First-principles data

Within r2SCAN+rVV10, monoclinic Ba2SrPb2Sn4 (C2/m, monoclinic) is found to have a net magnetization of 0.00 μB per atom. triclinic ZrSeF2 (P-1, triclinic) was studied in r2SCAN+rVV10, where its net magnetization equals 0.00 μB per atom. Within r2SCAN, monoclinic Hf3O4 (P2_1/m, monoclinic) is found to have a net magnetization of 0.00 μB per atom. Within r2SCAN, monoclinic ZrRu2O5 (P2_1/c, monoclinic) is found to have a net magnetization of 0.00 μB per atom.